| formula | symmetry | functional | result |
|---|---|---|---|
| Sr-Pd-In compound Sr5Pd2In | I4/mcm | r2SCAN | permittivity at 633 nm (ε1) -4.6; permittivity at 633 nm (ε2) 13 |
| La2WMoC3 | Cm | r2SCAN | colour CIELAB (L*) 72; colour CIELAB (a*) 3; colour CIELAB (b*) 5; colour CIELAB (C*) 5 |
| GaHPo | Cm | r2SCAN+rVV10 | hole density of states mass 3.1 m_e; effective density of valence states at 300 K 1.3e+20 per cm³; distance to the next valence band 0.00 eV |
| Ta-Fe-Ir compound TaFe4Ir | F-43m | r2SCAN | calculated band gap with spin-orbit coupling 0.00 eV |
| Mn3Fe2WP6O24 | P1 | r2SCAN+U | net magnetic moment 0.36 μB/atom |
| Y-Pt-Al compound YPt2Al2 | I4/mmm | r2SCAN | states at the Fermi level per eV per atom of its element (Y 4d) 0.71; states at the Fermi level per eV per atom of its element (Pt 5d) 0.25; states at the Fermi level per eV per atom of its element (Al 3p) 0.42 |
| Mg-Mn-Ir compound MgMnIr2 | P4/mmm | r2SCAN | plasma frequency 3.55 eV; rms Fermi velocity 4.02 ×10⁵ m/s; resistivity times mean free path 17.2 ×10⁻¹⁶ Ω m²; lowest plasma frequency 3.42 eV; highest plasma frequency 3.80 eV; resistivity times mean free path along best axis 17.2 ×10⁻¹⁶ Ω m² |
| NiIn2 | Fm-3m | r2SCAN | interband ε2 (0.5 eV) 21; interband ε2 (0.75 eV) 28; interband ε2 (1 eV) 9.6; interband ε2 (1.25 eV) 5.8; interband ε2 (1.5 eV) 7.8; interband ε2 (2 eV) 12 |